- niobium molybdenum silicide NbMoSi$_4$ (C2/m), pressure: 3 GPa: HSE06 hybrid DFT volume 13.7 Å³ per atom
- platinum palladium nickel silicide PtPdNi$_2$Si$_2$ (P3m1): SCAN volume 13.1 Å³ per atom
- Ga4CO4 (I-4), +1% uniaxial strain along [110]: PET-MAD-S 1.6 (machine-learned potential) volume 13.0 Å³ per atom
- intermetallic VCr$_3$Ru$_4$ (Im-3m): GGA-PBEsol volume 12.9 Å³ per atom